First-principles data

MAX-phase Mo₂GaC, biaxial ε_∥ = -1%, (0001) plane by r²SCAN => V/N 13.1 Å^3/atom
Sc2ZrAlC in P4/mmm by r2SCAN+SOC => theoretical energy gap 0.00 eV
rhombohedral LiLuC₂O₆ in #148 by B1WC => theoretical energy gap 6.23 eV
tetragonal AlB₄N₅ in #119 by PBEsol (remark: doubtful) => reciprocal of the direction-averaged inverse hole effective mass 0.957 m_e
MgCd4Se5 in I-4m2 by PBEsol => stiffness matrix element C13 45.01 GPa, stiffness matrix element C33 61.22 GPa, stiffness matrix element C44 22.25 GPa, VRH Poisson's ratio 0.363, polycrystalline P-wave velocity 3.702 km/s, S-wave velocity of the polycrystalline material 1.714 km/s
B27 titanium monosilicide, biaxial ε_∥ = +1.6%, (100) plane by r²SCAN => d_max from Si to its first coordination shell 2.750 Å, perpendicular strain ε_⊥ along the (100) normal -1.279 %
L12 Pt₃Cu in #221 by LDA (remark: doubtful: it includes the strain energy of another functional's geometry) => energy relative to the Cmmm phase 9.39 meV/atom
rhombohedral Mn₅SSe₃Te in #160, with the lattice vectors of Zn₅SSe₃Te by PBEsol+DMFT => largest lasting magnetic moment of any d shell in the paramagnetic regime 4.372 μB, max. instantaneous d moment 4.428 μB